First-principles data

Crystal, Symmetry, Case, Functional, net Bader charge of antimony [e], μ(Sb) [μ_B], Relaxation volume ΔV_rel [Å^3], Nearest Sb–Ti separation [angstrom], Nearest Sb–Al separation [angstrom]
Ti2AlN, "P6_3/mmc, No. 194", Sb dopant on an Al site, r2SCAN, -1.57, 0, 2.8, 2.83, 3.09